Computed values

PBEsol predicts that Lu2Si2O7 in P21/c has an elastic Debye temperature of 477.1 K.

PBEsol predicts that NaLi$_{2}$S$_{9}$ in Imm2, no. 44 has an elastic Debye temperature of 287.6 K.

PBEsol gives Mg2SiGe2 in Cm an elastic Debye temperature of 247.2 K.

PBEsol predicts that Tl$_{2}$PdClBr$_{3}$ in Amm2, no. 38 has an elastic Debye temperature of 123.1 K.

MACE-MPA-0 (machine-learned potential) gives Cs4RbAgO2Te in P4/mmm an elastic Debye temperature of 135.7 K.

HSE06 predicts that La$_{2}$Fe$_{2}$Al$_{2}$C in C2/m, no. 12 has an elastic Debye temperature of 345.4 K.

PBEsol predicts that NbCo2Ti in Fm-3m has an elastic Debye temperature of 318.5 K.

PBEsol predicts that TiCuAl2 in P4mm has an elastic Debye temperature of 435.1 K.

PBEsol predicts that KScIn$_{2}$I$_{5}$Cl in P1, no. 1 has an elastic Debye temperature of 83.51 K.

PBEsol predicts that HfRhCuAl in F$\bar{4}$3m, no. 216 has an elastic Debye temperature of 273.1 K.

WC gives Na$_{3}$AuSe$_{2}$ in R$\bar{3}$c, no. 167 an elastic Debye temperature of 185.0 K.

PBEsol gives PtPd$_{2}$Ga in P4/mmm, no. 123 an elastic Debye temperature of 298.4 K.

HSE06 predicts that Pt$_{2}$RhAl in P4/mmm, no. 123 has an elastic Debye temperature of 385.6 K.

GFN1-xTB (tight binding) predicts that Ga$_{6}$NP$_{4}$As in R3, no. 146 has an elastic Debye temperature of 361.1 K.

r2SCAN predicts that OsSbS in P2$_{1}$/c, no. 14 has an elastic Debye temperature of 405.4 K.

PET-OMat-S (machine-learned potential) predicts that Ga2In2N3As in Cm has an elastic Debye temperature of 342.6 K.

LDA gives Rb2AsPS4 in P1 an elastic Debye temperature of 168.9 K.

HSE06 predicts that Nb2ReZn in P4/mmm has an elastic Debye temperature of 340.6 K.

PBEsol predicts that ordered Ba$_{0.5}$Sr$_{0.5}$Ta$_{2}$O$_{6}$ in P2/m, no. 10 has an elastic Debye temperature of 394.3 K.

HISS predicts that Fr2GeCl4 in I4/mmm has an elastic Debye temperature of 141.6 K.

SevenNet-0 (machine-learned potential) predicts that Ba2HgS2Br2 in C2/m has an elastic Debye temperature of 91.43 K.

HSE06 predicts that La$_{2}$SbTe in R$\bar{3}$m, no. 166 has an elastic Debye temperature of 222.9 K.

PBEsol predicts that CsLiO$_{2}$Cl in Cm, no. 8 has an elastic Debye temperature of 157.9 K.

PBEsol predicts that Rb$_{2}$AgTlI$_{4}$ in P2/m, no. 10 has an elastic Debye temperature of 104.1 K.

WC gives TiHf$_{2}$O$_{6}$ in P$\bar{3}$1m, no. 162 an elastic Debye temperature of 554.0 K.

PBEsol predicts that Ta$_{2}$Nb$_{2}$AsBi$_{3}$ in Pmm2, no. 25 has an elastic Debye temperature of 259.2 K.

PET-OMat-S (machine-learned potential) predicts that TaNb$_{2}$Pt$_{3}$Al$_{6}$ in Cmmm, no. 65 has an elastic Debye temperature of 323.4 K.

PBEsol predicts that Cu$_{2}$HgGeSTe$_{2}$Se in Cm, no. 8 has an elastic Debye temperature of 212.0 K.

PBEsol predicts that MgIn$_{2}$SiO$_{6}$ in R$\bar{3}$, no. 148 has an elastic Debye temperature of 592.2 K.

PBEsol predicts that YGaCO in R$\bar{3}$m, no. 166 has an elastic Debye temperature of 572.6 K.

PBEsol gives VFeCoIn in F-43m (remark: not the ground state) an elastic Debye temperature of 317.6 K.

HSE06 predicts that CaCu$_{2}$Sn in P4/mmm, no. 123 has an elastic Debye temperature of 269.2 K.